Simulation summary

Si2 Zr1 (Cmcm), C49 structure with c < a < b, shearing of (010) planes toward [001], other stresses fully relaxed; DFT-PBEsol (remark: not checked against measurements); engineering shear strain γ at the ideal shear strength: 17.5 %
Pd (Fm-3m), pure shear stress on the (111) plane in the [-1-12] direction; DFT-PBEsol (remark: not checked against measurements; in r2SCAN an instability sets in before the peak); engineering shear strain γ at the ideal shear strength: 28 %